Calculated properties

At the r2SCAN+rVV10 level, chalcopyrite CdSiAs2 (I-42d) shows a shear modulus of 34 GPa and an E of 89 GPa. According to r2SCAN, tetragonal AlNaSi$_2$N$_4$ (I$\bar{4}$, no. 82) has a shear modulus of 106 GPa and an E of 271 GPa. At the r2SCAN+rVV10 level, orthorhombic VCdAgO$_4$ (Pnma, no. 62) shows a shear modulus of 32 GPa and an E of 88 GPa. According to r2SCAN, monoclinic Pd$_5$Si (C2/m, no. 12) has a shear modulus of 47 GPa and an E of 129 GPa. According to r2SCAN, orthorhombic SnZr$_2$Ge$_3$ (Pmma, no. 51) has a shear modulus of 68 GPa and an E of 169 GPa. At the r2SCAN level, orthorhombic Cr$_3$BO$_6$ (Pnma, no. 62) shows a shear modulus of 123 GPa and an E of 310 GPa. At the r2SCAN+rVV10 level, orthorhombic DyICl$_2$ (Cmcm, no. 63) shows a shear modulus of 16 GPa and an E of 40 GPa. According to r2SCAN+rVV10, monoclinic BiTlP$_2$Se$_6$ (P2$_1$/c, no. 14) has a shear modulus of 11 GPa and an E of 30 GPa. At the r2SCAN level, hexagonal ScLu$_3$ (P6$_3$/mmc, no. 194) shows a shear modulus of 36 GPa and an E of 87 GPa. According to r2SCAN+U, Rb4Ni3F10 (I4/mmm) has a shear modulus of 31 GPa and an E of 80 GPa. At the r2SCAN level, Pt2In3 (P-3m1) shows a shear modulus of 47 GPa and an E of 126 GPa. According to r2SCAN, orthorhombic Fe$_6$MnGe (Cmmm, no. 65) has a shear modulus of 65 GPa and an E of 169 GPa.